| Formula | Symmetry | Method | Computed band gap E_g [eV] |
|---|---|---|---|
| WMoO6 | P4cc | HSE06@PBE | 2.46 |